First-principles data

Compound; System; Theory; Remark; Thermodynamic threshold (T = 0 K) [eV]
gas-phase dissociative ionization e⁻ + Zr(OMe)4(PH3) → Zr(OMe)3(PH3)⁺ + OCH3 + 2 e⁻; -; PBE0-D3(BJ)//ωB97X-D3(BJ); not checked against measurements; 9.14
the gas-phase dissociative ionization e⁻ + SbH2(OSiMe3) → SbH2⁺ + OSiMe3 + 2 e⁻; -; r²SCAN-D4//ωB97X-D3(BJ); not checked against measurements; 12.07
gas-phase ion-pair formation e⁻ + ZnMe2(NHMe2) → ZnMe(NHMe2)⁺ + CH3⁻ + e⁻; -; CCSD(T)//ωB97X-D3(BJ); not checked against measurements; 7.86
gas-phase dissociative ionization e⁻ + W(CO)4(PMe3) → W(CO)3(PMe3)⁺ + CO + 2 e⁻; -; ωB97M-V//ωB97X-D3(BJ); "not checked against measurements; far from the other functionals"; 8.70
gas-phase ion-pair formation e⁻ + Mg(OH)(acac) → Mg(OH)⁺ + acac⁻ + e⁻; acac: acetylacetonato; r²SCAN-D4//ωB97X-D3(BJ); not checked against measurements; 9.81
gas-phase dissociative electron attachment e⁻ + LaH(OEt)2 → La(OEt)2 + H⁻; -; B2GP-PLYP-D3(BJ)//ωB97X-D3(BJ); not checked against measurements; 2.14
gas-phase dissociative electron attachment e⁻ + ScCl2(NEt2) → ScCl2 + NEt2⁻; -; B2GP-PLYP-D3(BJ)//ωB97X-D3(BJ); not checked against measurements; 3.48
the gas-phase dissociative electron attachment e⁻ + As(NMe2)3 → As(NMe2)2 + NMe2⁻; -; CCSD(T)//ωB97X-D3(BJ); not checked against measurements; 2.03
gas-phase dissociative ionization e⁻ + AsCl2(OiPr) → AsCl2⁺ + OiPr + 2 e⁻; -; B2GP-PLYP-D3(BJ)//ωB97X-D3(BJ); not checked against measurements; 11.93
gas-phase dissociative electron attachment e⁻ + SnMe2(NMe2) → SnMe(NMe2)⁻ + CH3; -; CCSD(T)//ωB97X-D3(BJ); not checked against measurements; 0.72
the gas-phase dissociative electron attachment e⁻ + YCl3(NMe3) → YCl2(NMe3) + Cl⁻; -; B2GP-PLYP-D3(BJ)//ωB97X-D3(BJ); not checked against measurements; 2.28
gas-phase dissociative ionization e⁻ + NbF5(NHMe2) → NbF5 + HNMe2⁺ + 2 e⁻; -; PBE0-D3(BJ)//ωB97X-D3(BJ); not checked against measurements; 9.34
gas-phase dissociative ionization e⁻ + Mg(OiPr)2 → Mg(OiPr) + OiPr⁺ (rearranged) + 2 e⁻; -; r²SCAN-D4//ωB97X-D3(BJ); not checked against measurements; 9.51
gas-phase dissociative electron attachment e⁻ + BMe2Ph → BMe2⁻ + Ph; -; PBE0-D3(BJ)//ωB97X-D3(BJ); not checked against measurements; 4.93
gas-phase dissociative ionization e⁻ + SiH2(NMe2)2 → SiH2(NMe2) + NMe2⁺ (rearranged) + 2 e⁻; -; r²SCAN-D4//ωB97X-D3(BJ); not checked against measurements; 9.57
gas-phase ion-pair formation e⁻ + SiMe3(hfac) → SiMe3⁺ + hfac⁻ + e⁻; hfac: hexafluoroacetylacetonato; r²SCAN-D4//ωB97X-D3(BJ); not checked against measurements; 6.63
gas-phase ion-pair formation e⁻ + B(iPr)3 → B(iPr)2⁺ + iPr⁻ + e⁻; -; ωB97M-V//ωB97X-D3(BJ); not checked against measurements; 10.01
electron-impact cracking of Mn(SiH3)(CO)5 gas to Mn(CO)5⁺ + SiH3 + 2e⁻; -; r²SCAN-D4//ωB97X-D3(BJ); "not checked against measurements; the double hybrid and the other functionals disagree"; 10.39
the gas-phase dissociative electron attachment e⁻ + La(vinyl)3 → La(vinyl)2 + C2H3⁻; -; CCSD(T)//ωB97X-D3(BJ); not checked against measurements; 2.67
gas-phase dissociative ionization of NbCl5(py) forming pyridine⁺ and neutral NbCl5 plus 2 e⁻; py: pyridine; ωB97M-V//ωB97X-D3(BJ); not checked against measurements; 10.27
gas-phase dissociative electron attachment e⁻ + Y(EtCp) → Y + EtCp⁻; -; CCSD(T)//ωB97X-D3(BJ); "not checked against measurements; a ground state's spin is unsure; an atom's spin-orbit lowering may be too small"; 2.51
gas-phase dissociative ionization e⁻ + LaEt3 → LaEt2 + C2H5⁺ + 2 e⁻; -; CCSD(T)//ωB97X-D3(BJ); not checked against measurements; 10.78
the gas-phase dissociative electron attachment e⁻ + AsMe2(OtBu) → AsMe2 + OtBu⁻; -; r²SCAN-D4//ωB97X-D3(BJ); not checked against measurements; 1.20
the gas-phase ion-pair formation e⁻ + Sc(NH2)(OEt)2 → Sc(OEt)2⁺ + NH2⁻ + e⁻; -; r²SCAN-D4//ωB97X-D3(BJ); not checked against measurements; 9.04
Ru(PF3)4⁺ + PF3⁻ channel in the electron-impact ion-pair dissociation of gas-phase Ru(PF3)5; -; B2GP-PLYP-D3(BJ)//ωB97X-D3(BJ); "not checked against measurements; the double hybrid and the other functionals disagree"; 10.20
the gas-phase ion-pair formation e⁻ + WCl5(NiPr2) → WCl4(NiPr2)⁺ + Cl⁻ + e⁻; -; ωB97M-V//ωB97X-D3(BJ); not checked against measurements; 5.76
gas-phase dissociative ionization e⁻ + Hf(NHMe)(NMe2)3 → Hf(NMe2)3⁺ + NHMe + 2 e⁻; -; PBE0-D3(BJ)//ωB97X-D3(BJ); not checked against measurements; 9.39
the gas-phase ion-pair formation e⁻ + TeCl(NiPr2) → Te(NiPr2)⁺ + Cl⁻ + e⁻; -; r²SCAN-D4//ωB97X-D3(BJ); "not checked against measurements; a ground state's spin is unsure"; 6.20
gas-phase dissociative electron attachment e⁻ + MoCl5(OSiMe3) → MoCl5⁻ + OSiMe3; -; B2GP-PLYP-D3(BJ)//ωB97X-D3(BJ); not checked against measurements; -0.95
gas-phase dissociative electron attachment e⁻ + Cu(Me-amd)2 → Cu(Me-amd)⁻ (rearranged) + Me-amd; Me-amd: N,N'-dimethylacetamidinato; PBE0-D3(BJ)//ωB97X-D3(BJ); not checked against measurements; 2.01
gas-phase dissociative ionization e⁻ + CoCp(PF3) → Co(PF3) + Cp⁺ + 2 e⁻; -; B2GP-PLYP-D3(BJ)//ωB97X-D3(BJ); not checked against measurements; 11.68
the gas-phase ion-pair formation e⁻ + TeMe(NEt2) → TeMe⁻ + NEt2⁺ (rearranged) + e⁻; -; PBE0-D3(BJ)//ωB97X-D3(BJ); not checked against measurements; 5.16